Y adatom on free-standing 1L 1H-WS₂ with a V_W + 3V_S defect complex of adjacent sites, cut from the upper face by HSE06+rVV10 on r²SCAN+rVV10 geometries (remark: not checked against measurements; leaving the opening costs more) → penetration barrier from above, relative to the landing site 0.66 eV, through-sheet diffusion barrier from below, starting at the landing site 0.22 eV, energy barrier for passing through the monolayer from its lowest-energy site 0.75 eV
free-standing h-BN monolayer with one B vacancy and one P atom on its surface by HSE06-D3(BJ) on r²SCAN+rVV10 geometries (remark: r2SCAN+rVV10 missed the one such barrier measured; only between two bound sites, not for getting free; leaving the opening costs more; partly strain, at r2SCAN+rVV10's lattice constant) → penetration barrier through the sheet from the landing site 4.29 eV
one Hf atom on a defect-free, freestanding hexagonal SiO₂ bilayer by rev-vdW-DF2 on r²SCAN+rVV10 geometries (remark: not checked against measurements; a trap on the path costs more to leave; assumes that the spin changes freely) → penetration barrier through the sheet from the landing site 1.84 eV
Sb adatom on free-standing 1L 1H-TaS₂ with one V_Ta point defect by rev-vdW-DF2 (remark: not checked against measurements; a trap on the path costs more to leave; leaving the opening costs more) → penetration barrier through the sheet from the landing site 0.97 eV
single Na adatom on freestanding monolayer graphene with a divacancy edged by 4 alternating N and O dopants by rev-vdW-DF2 on r²SCAN+rVV10 geometries (remark: not checked against measurements; leaving the opening costs more) → penetration barrier through the sheet from the landing site 1.12 eV
single Li atom on freestanding pristine monolayer TiS₂ in the 1T phase by rev-vdW-DF2 on r²SCAN+rVV10 geometries (remark: not checked against measurements) → penetration barrier through the sheet from the landing site 3.05 eV
single Ru atom on suspended 1H-MoS₂ monolayer with three S-column vacancies surrounding a single ring by r²SCAN+rVV10 (remark: not checked against measurements; assumes that the spin changes freely; leaving the opening costs more) → penetration barrier through the sheet from the landing site 1.14 eV
one Li atom on a free-standing octahedral (1T) HfS₂ monolayer missing one S atom from the upper face and a nearest S atom from the lower face by RPBE on r²SCAN+rVV10 geometries (remark: not checked against measurements) → penetration barrier through the sheet from the landing site 2.02 eV
one Sc atom on a free-standing trigonal-prismatic (1H) WS₂ monolayer lacking one S atom in the upper face and the S atom directly beneath it by RPBE on r²SCAN+rVV10 geometries (remark: not checked against measurements) → penetration barrier through the sheet from the landing site 5.43 eV
Pd adatom on free-standing 1L 1H-MoTe₂ with one V_Mo point defect by RPBE on r²SCAN+rVV10 geometries (remark: not checked against measurements; a trap on the path costs more to leave; leaving the opening costs more) → penetration barrier through the sheet from the landing site 0.15 eV
single chlorine atom on a suspended graphene membrane with one carbon atom missing by rev-vdW-DF2 on r²SCAN+rVV10 geometries (remark: r2SCAN+rVV10 missed the one such barrier measured; the atom probably desorbs more easily than it passes; partly strain, at r2SCAN+rVV10's lattice constant) → penetration barrier through the sheet from the landing site 4.25 eV
Rh adatom on suspended single-layer 1H-MoS₂ with a single Re_Mo substitution by HSE06+rVV10 on r²SCAN+rVV10 geometries (remark: not checked against measurements) → penetration barrier through the sheet from the landing site 3.88 eV
single Ti atom on freestanding pristine monolayer InSe by r²SCAN+rVV10 (remark: not checked against measurements; a trap on the path costs more to leave; the highest hop lies on one face, not in the crossing; assumes that the spin changes freely) → penetration barrier through the sheet from the landing site 0.06 eV
one Fe atom on a free-standing trigonal-prismatic (1H) MoTe₂ monolayer lacking one Te atom in the upper face and the Te atom directly beneath it by HSE06+rVV10 on r²SCAN+rVV10 geometries (remark: not checked against measurements; leaving the opening costs more) → penetration barrier through the sheet from the landing site 0.86 eV
single yttrium atom on free-standing graphene with a divacancy whose 4 rim carbons each carry one H by rev-vdW-DF2 on r²SCAN+rVV10 geometries (remark: not checked against measurements) → penetration barrier through the sheet from the landing site 1.66 eV, energy barrier for passing through the monolayer from its lowest-energy site 1.97 eV
Nb adatom on free-standing 1L 1H-MoS₂ with one top-face S atom exchanged for O by HSE06+rVV10 on r²SCAN+rVV10 geometries (remark: not checked against measurements; a trap on the path costs more to leave; from below, a trap on the path costs more to leave; assumes that the spin changes freely) → penetration barrier from above, relative to the landing site 2.24 eV, through-sheet diffusion barrier from below, starting at the landing site 1.41 eV
one Y atom on free-standing monolayer 1T-PtSe2 with one Pt vacancy by RPBE on r²SCAN+rVV10 geometries (remark: not checked against measurements; may not be converged; the atom pulls one of the sheet's from its place; a trap on the path costs more to leave; leaving the opening costs more) → penetration barrier from above, relative to the landing site 3.78 eV, through-sheet diffusion barrier from below, starting at the landing site 1.17 eV
one K atom on free-standing graphene with a six-atom hole (one ring) by RPBE on r²SCAN+rVV10 geometries (remark: not checked against measurements; leaving the opening costs more) → penetration barrier through the sheet from the landing site 0.19 eV
one K atom on free-standing monolayer h-BN with a four-atom hole (one N and its three neighbours) whose 6 rim atoms each carry one H by RPBE on r²SCAN+rVV10 geometries (remark: not checked against measurements) → penetration barrier through the sheet from the landing site 1.71 eV
individual Cd atom on a free-standing graphene membrane with one C vacancy, its 3 undercoordinated neighbours replaced by N by RPBE on r²SCAN+rVV10 geometries (remark: not checked against measurements) → penetration barrier through the sheet from the landing site 4.90 eV
one Na atom on free-standing pristine monolayer 1H-MoS2, at 6% biaxial tension by HSE06+rVV10 on r²SCAN+rVV10 geometries (remark: not checked against measurements) → penetration barrier through the sheet from the landing site 3.82 eV
W adatom on a free-standing 1H-TaS₂ monolayer containing a single top-layer S vacancy by r²SCAN+rVV10 on rev-vdW-DF2 geometries (remark: not checked against measurements; from below, a trap on the path costs more to leave; noisy, as this method makes the sheet falsely magnetic) → penetration barrier from above, relative to the landing site 2.00 eV, through-sheet diffusion barrier from below, starting at the landing site 1.72 eV
one V atom on unsupported monolayer h-BN with one missing B atom by HSE06+rVV10 on r²SCAN+rVV10 geometries (remark: not checked against measurements; leaving the opening costs more) → penetration barrier through the sheet from the landing site 1.20 eV
single Cu atom on freestanding pristine monolayer GaSe by HSE06+rVV10 on r²SCAN+rVV10 geometries (remark: not checked against measurements; a trap on the path costs more to leave) → penetration barrier through the sheet from the landing site 0.46 eV
one Co atom on free-standing graphene with a divacancy whose 4 rim atoms each carry one H by r²SCAN+rVV10 (remark: not checked against measurements; a trap on the path costs more to leave; assumes that the spin changes freely) → penetration barrier through the sheet from the landing site 0.72 eV
Ni adatom on free-standing 1L 1H-TaS₂ with one top-face S atom exchanged for O by rev-vdW-DF2 (remark: not checked against measurements) → penetration barrier from above, relative to the landing site 1.99 eV, through-sheet diffusion barrier from below, starting at the landing site 2.47 eV
one Bi atom on a free-standing trigonal-prismatic (1H) MoTe₂ monolayer lacking one Te atom in the upper face and the Te atom directly beneath it by HSE06+rVV10 on r²SCAN+rVV10 geometries (remark: not checked against measurements; leaving the opening costs more) → penetration barrier through the sheet from the landing site 0.20 eV
one Cu atom on free-standing graphene with a divacancy whose 4 rim atoms each carry one H by RPBE on r²SCAN+rVV10 geometries (remark: not checked against measurements) → penetration barrier through the sheet from the landing site 1.12 eV
one Sr atom on free-standing graphene with a single C vacancy whose 3 rim atoms are replaced by N by r²SCAN+rVV10 (remark: not checked against measurements) → penetration barrier through the sheet from the landing site 6.80 eV
one Al atom on a suspended 1H-MoS₂ monolayer having a single upper-face S vacancy, with 4% biaxial tensile strain by rev-vdW-DF2 on r²SCAN+rVV10 geometries (remark: not checked against measurements) → penetration barrier from above, relative to the landing site 2.68 eV, through-sheet diffusion barrier from below, starting at the landing site 1.89 eV
one Pd atom on a free-standing octahedral (1T) TiS₂ monolayer missing one S atom from the upper face and a nearest S atom from the lower face by r²SCAN+rVV10 (remark: not checked against measurements; the empty opening is metastable; a trap on the path costs more to leave; assumes that the spin changes freely) → penetration barrier through the sheet from the landing site 0.33 eV
one Bi atom on unsupported monolayer h-BN with a four-atom pore (one B and its three neighbours missing) by HSE06+rVV10 on r²SCAN+rVV10 geometries (remark: not checked against measurements) → penetration barrier through the sheet from the landing site 3.18 eV